DFT results

compound	symmetry	functional	result
PtLaPO	P4/nmm	DFT (r2SCAN)	reflectance at 589 nm 20.64 %; refractive index at 589 nm 2.645; extinction coefficient at 589 nm 0.215; refractive index at 193 nm 2.089; extinction coefficient at 193 nm 1.343
NiPdSi	P4/nmm	PET-OMat-S (machine-learned potential)	bulk modulus 184 GPa
LaAg3Sb2	P-3m1	SCAN0	calculated smallest direct gap 1.697 eV
CdMg5	Amm2	DFT-PBEsol	bulk modulus 41 GPa